Calculated properties

Compound; Case; Method; Mean bond length from Ga to the ligand's ring N [Å]; Mean bond length from Ga to water [Å]; Number of hydrogen bonds donated to the outer waters; Number of hydrogen bonds accepted from the outer waters
aqueous [Ga(C6H5N3)2(H2O)4]³⁺; "octahedral, singlet, ligand bound by 2 ring N, protonated at ring N ×2; ligand, in any protonation state: benzotriazole"; B3LYP-D4/C-PCM with 12 explicit outer waters; 2.051; 2.013; 9; 1